{"compound": "H-transfer step from adsorbed CH3NC(CH2)NCH2 to the Ru(10-11) surface, CH3NC(CH2)NCH2* → CH3NC(CH2)NCH* + H*", "method": "RPBE//rev-vdW-DF2", "remark": "not checked against measurements", "ΔE of reaction with adsorbates at infinite separation [eV]": -0.23}
{"compound": "surface reaction MoBr(ads) + H(ads) → Mo(ads) + HBr(ads) on Mo(321)", "method": "RPBE//rev-vdW-DF2", "remark": "this method puts whole depositions too far uphill", "ΔE of reaction with adsorbates at infinite separation [eV]": 2.72}